First-principles data

Formula, Space group, System, Functional, Mean nearest-neighbor separation [angstrom], Extent of the slab's atomic coordinates along the surface normal [angstrom], Minimum interatomic distance [angstrom]
monoclinic CaYO4, "Cm, No. 8", "(010) facet, d_slab = 7.5 Å", r²SCAN, 1.895, 7.244, 1.339